r²SCAN+rVV10 gives one HF molecule on free-standing monolayer h-BN with a triangular 16-atom hole (ten B and six N) whose 12 rim atoms are replaced by O (the relaxed defect's two sides differ, and one is called the upper, in its physisorption well on the upper side) a largest displacement of an atom of the sheet of 0.05 Å and a net spin moment of 0.00 μB. r²SCAN+rVV10 predicts that one HF molecule on free-standing graphene with a trivacancy (dissociated and chemisorbed) (remark: bonds of the sheet break open; one such state, which may not be the lowest) has a largest displacement of an atom of the sheet of 0.52 Å and a net spin moment of 2 μB. r²SCAN+rVV10 predicts that one N2 molecule on free-standing monolayer 1H-MoS2 with two S vacancies, one in each face and as close as they can be (chemisorbed) (remark: one such state, which may not be the lowest) has a largest displacement of an atom of the sheet of 0.26 Å and a net spin moment of 0.00 μB.